Computed values

Formula & System & Functional & Remark & Zinc-67 quadrupolar coupling C_Q [MHz] \\
\hline
amorphous InGaZnO4 of low density (5.24 g/cm³) & Zn atom (bonded to 3 O; to 4 O without the defect; 2.99 Å from the defect) at interstitial H (charge -1; as a hydroxyl; nearest metals Ga at 2.4 Å, Zn at 2.5 Å, Ga at 2.6 Å, Zn at 2.6 Å and Zn at 3.0 Å) & LAK on r2SCAN geometries & such values missed their lab check; a learned potential made the glass; metals trap two of the electrons, and in HSE06 such forms are almost never as stable as charge +1; includes a lasting rearrangement of the glass & -13.0 \\